compound	functional	remark	valence band offset of AlInAs₂ with respect to CdS [eV]	conduction band offset of AlInAs₂ with respect to CdS [eV]
tetragonal AlInAs₂ (100) [zincblende (110)] on top of cubic CdS (110)	r2SCAN+rVV10	not checked against measurements	1.24	0.85